First-principles data

Compound; Case; Theory; Remark; Lower limit of log10(uptake rate on TiN(100) / uptake rate on Si3N4) at 250 °C; Lower limit of log10(uptake rate on TiN(100) / uptake rate on Si3N4) at 350 °C; log10 of the TiN(100)/Si3N4 uptake rate ratio, upper limit, at 250 °C; log10 of the TiN(100)/Si3N4 uptake rate ratio, upper limit, at 350 °C
clean TiN(100) slab versus an a-Si3N4 slab with mixed termination (4.3 NH2 + 4.3 NH per nm²); "initial uptake of bis(ethylcyclopentadienyl)ruthenium after the inhibitor chlorotrimethylsilane (100 Pa; a layer with a one-molecule gap in each cell wherever it stays), precursor supplied at 10 Pa"; transition-state theory on optB88-vdW//r2SCAN+rVV10 (no better than guessing on published processes); "r2SCAN+rVV10 missed its lab check on sticking probabilities; first steps on ideal surfaces, not a film's selectivity; one patch of a glass that a learned potential made; the limits are for a further step that takes 1 s or no time; the slab has a lower form; this approach missed its lab check on selectivity"; 11.6; 9.8; 13.9; 11.8